First-principles data

PBEsol predicts that wurtzite GaN doped with 16.7% Gd on the cation sites ((0001) film at 0% biaxial strain, one quasi-random Ga40Gd8N48 cell) (remark: not checked against measurements) has a static permittivity perpendicular to c (at fixed strain) of 11.42 and a static permittivity along c (at fixed strain) of 13.36. r2SCAN gives wurtzite ZnO with Cd on 25% of the cation sites ((0001) film at +3% biaxial strain, one quasi-random Zn36Cd12O48 cell) (remark: not checked against measurements) a static permittivity perpendicular to c (at fixed strain) of 10.32 and a static permittivity along c (at fixed strain) of 11.75. r2SCAN gives (Li, Si)-codoped w-GaN with Li on 4.17% and Si on 8.33% of cation sites (stress-free, one quasi-random Ga42Si4Li2N48 cell) (remark: not checked against measurements) a static permittivity perpendicular to c (at fixed strain) of 9.65 and a static permittivity along c (at fixed strain) of 10.63. r2SCAN+rVV10 predicts that wurtzite AlN with B on 4.17% of the cation sites ((0001) film at +3% biaxial strain, one quasi-random Al46B2N48 cell) (remark: not checked against measurements) has a static permittivity perpendicular to c (at fixed strain) of 8.77 and a static permittivity along c (at fixed strain) of 9.90. r2SCAN gives (Mg, Zr)-codoped w-Al₀.₇₅Sc₀.₂₅N with Mg on 2.08% and Zr on 2.08% of cation sites (stress-free, one quasi-random Al34Sc12ZrMgN48 cell) a static permittivity perpendicular to c (at fixed strain) of 9.28 and a static permittivity along c (at fixed strain) of 12.34. r2SCAN+rVV10 predicts that (Ca, Ta)-codoped w-AlN with Ca on 16.7% and Ta on 8.33% of cation sites (stress-free, one quasi-random Al36Ca8Ta4N48 cell) has a static permittivity perpendicular to c (at fixed strain) of 9.42 and a static permittivity along c (at fixed strain) of 11.10. LDA gives (Be, Ti)-codoped w-AlN with Be on 8.33% and Ti on 8.33% of cation sites (stress-free, one quasi-random Al40Be4Ti4N48 cell) a static permittivity perpendicular to c (at fixed strain) of 9.18 and a static permittivity along c (at fixed strain) of 12.00. HSE06 gives (Ca, Ti)-codoped w-GaN with Ca on 12.5% and Ti on 12.5% of cation sites (stress-free, one quasi-random Ga36Ca6Ti6N48 cell) (remark: not checked against measurements) a static permittivity perpendicular to c (at fixed strain) of 10.88 and a static permittivity along c (at fixed strain) of 12.49. r2SCAN predicts that wurtzite-type AlN with yttrium on 25% of the cation sites, segregated to every second (0001) plane (stress-free, Al36Y12N48 cell) has a static permittivity perpendicular to c (at fixed strain) of 10.22 and a static permittivity along c (at fixed strain) of 10.54. r2SCAN predicts that wurtzite AlN with Lu on 8.33% of the cation sites ((0001) film at +2% biaxial strain, one quasi-random Al44Lu4N48 cell) (remark: not checked against measurements) has a static permittivity perpendicular to c (at fixed strain) of 8.58 and a static permittivity along c (at fixed strain) of 10.52. PBEsol predicts that wurtzite AlN doped with 29.2% Sc on the cation sites (stress-free, one quasi-random Al34Sc14N48 cell) has a static permittivity perpendicular to c (at fixed strain) of 9.79 and a static permittivity along c (at fixed strain) of 13.17. r2SCAN+rVV10 predicts that w-GaN with mutually compensating cation and nitrogen vacancies (4.17% and 4.17% of the respective sublattices) (stress-free, Ga46N46 cell) has a static permittivity perpendicular to c (at fixed strain) of 9.71 and a static permittivity along c (at fixed strain) of 11.65. r2SCAN gives (Li, Si)-codoped w-GaN with Li on 2.08% and Si on 4.17% of cation sites (stress-free, one quasi-random Ga45Si2LiN48 cell) (remark: not checked against measurements) a static permittivity perpendicular to c (at fixed strain) of 9.66 and a static permittivity along c (at fixed strain) of 10.72. r2SCAN gives wurtzite AlN with Sc on 33.3% of the cation sites ((0001) film at 0% biaxial strain, one quasi-random Al32Sc16N48 cell) (remark: not checked against measurements) a static permittivity perpendicular to c (at fixed strain) of 9.45 and a static permittivity along c (at fixed strain) of 12.89. PBEsol gives Zr-doped wurtzite AlN with Zr on 6.25% of cation sites and charge-compensating vacancies on 2.08% of cation sites ((0001) film at -3% biaxial strain, one quasi-random Al44Zr3N48 cell) (remark: not checked against measurements) a static permittivity perpendicular to c (at fixed strain) of 8.59 and a static permittivity along c (at fixed strain) of 11.62. LDA gives wurtzite-type ZnO with magnesium on 25% of the cation sites, segregated to every second (0001) plane (stress-free, Zn36Mg12O48 cell) (remark: not checked against measurements) a static permittivity perpendicular to c (at fixed strain) of 8.04 and a static permittivity along c (at fixed strain) of 8.74. r2SCAN predicts that wurtzite GaN with In on 33.3% of the cation sites ((0001) film at -3% biaxial strain, one quasi-random Ga32In16N48 cell) (remark: not checked against measurements) has a static permittivity perpendicular to c (at fixed strain) of 10.02 and a static permittivity along c (at fixed strain) of 11.52. r2SCAN+rVV10 gives wurtzite Al₀.₇₅Sc₀.₂₅N doped with 16.7% Ga on the cation sites ((0001) film at -1% biaxial strain, one quasi-random Al28Sc12Ga8N48 cell) (remark: not checked against measurements) a static permittivity perpendicular to c (at fixed strain) of 9.21 and a static permittivity along c (at fixed strain) of 11.48. r2SCAN gives wurtzite AlN with Sc on 25% of the cation sites ((0001) film at 0% biaxial strain, one quasi-random Al36Sc12N48 cell) (remark: not checked against measurements) a static permittivity perpendicular to c (at fixed strain) of 9.07 and a static permittivity along c (at fixed strain) of 11.98. r2SCAN+rVV10 gives (Zn, Si)-codoped w-GaN with Zn on 16.7% and Si on 16.7% of cation sites ((0001) film at +2% biaxial strain, one quasi-random Ga32Zn8Si8N48 cell) (remark: not checked against measurements) a static permittivity perpendicular to c (at fixed strain) of 10.75 and a static permittivity along c (at fixed strain) of 11.09. LDA gives wurtzite Al₀.₇₅Sc₀.₂₅N doped with 8.33% Y on the cation sites (stress-free, one quasi-random Al32Sc12Y4N48 cell) a static permittivity perpendicular to c (at fixed strain) of 10.08 and a static permittivity along c (at fixed strain) of 14.00. HSE06 gives (Be, Sn)-codoped w-AlN with Be on 16.7% and Sn on 16.7% of cation sites (stress-free, one quasi-random Al32Be8Sn8N48 cell) a static permittivity perpendicular to c (at fixed strain) of 9.29 and a static permittivity along c (at fixed strain) of 10.88. PBEsol predicts that wurtzite GaN doped with 50% Er on the cation sites (stress-free, one quasi-random Ga24Er24N48 cell) (remark: not checked against measurements) has a static permittivity perpendicular to c (at fixed strain) of 12.80 and a static permittivity along c (at fixed strain) of 16.37. PBEsol gives wurtzite AlN with Mg on 12.5% of the cation sites and Hf on 12.5% of the cation sites (stress-free, one quasi-random Al36Mg6Hf6N48 cell) a static permittivity perpendicular to c (at fixed strain) of 9.17 and a static permittivity along c (at fixed strain) of 12.88. LDA gives (Mg, Si)-codoped w-AlN with Mg on 8.33% and Si on 8.33% of cation sites (stress-free, one quasi-random Al40Mg4Si4N48 cell) a static permittivity perpendicular to c (at fixed strain) of 8.26 and a static permittivity along c (at fixed strain) of 9.73. r2SCAN gives (Li, Hf)-codoped w-AlN with Li on 2.08% and Hf on 4.17% of cation sites (stress-free, one quasi-random Al45Hf2LiN48 cell) a static permittivity perpendicular to c (at fixed strain) of 8.08 and a static permittivity along c (at fixed strain) of 9.85. r2SCAN predicts that BeO (wurtzite) (stress-free) (remark: not checked against measurements) has a static permittivity perpendicular to c (at fixed strain) of 6.71, a static permittivity along c (at fixed strain) of 7.50, an optical permittivity perpendicular to c of 2.94 and an optical permittivity along c of 3.00. HSE06 predicts that wurtzite ZnO doped with 75% Mg on the cation sites (stress-free, one quasi-random Mg36Zn12O48 cell) (remark: not checked against measurements) has a static permittivity perpendicular to c (at fixed strain) of 5.91 and a static permittivity along c (at fixed strain) of 7.14. LDA predicts that wurtzite GaN with Mg on 6.25% of the cation sites and W on 2.08% of the cation sites (stress-free, one quasi-random Ga44Mg3WN48 cell) (remark: not checked against measurements) has a static permittivity perpendicular to c (at fixed strain) of 10.17 and a static permittivity along c (at fixed strain) of 11.52. HSE06 gives wurtzite-type AlN containing 2.08 at.% substitutional phosphorus on an anion basis (stress-free, Al48PN47 cell) a static permittivity perpendicular to c (at fixed strain) of 7.88 and a static permittivity along c (at fixed strain) of 9.41. r2SCAN gives wurtzite AlN with Ca on 12.5% of the cation sites and compensating vacancies on 4.17% of the N sites (stress-free, one quasi-random Al42Ca6N46 cell) a static permittivity perpendicular to c (at fixed strain) of 9.28 and a static permittivity along c (at fixed strain) of 11.38. r2SCAN gives wurtzite GaN with Sc on 37.5% of the cation sites (stress-free, one quasi-random Ga30Sc18N48 cell) (remark: not checked against measurements) a static permittivity perpendicular to c (at fixed strain) of 10.82 and a static permittivity along c (at fixed strain) of 13.48.